Simulation summary

At the DFT (LDA) level, Nb5V (C2/m) shows a computed band gap of 0.0 eV.
According to GW (G0W0 from PBEsol), MgZn5Te6 (P3m1) (-0.8% equibiaxial strain in (10-10)) has a computed band gap of 2.2 eV.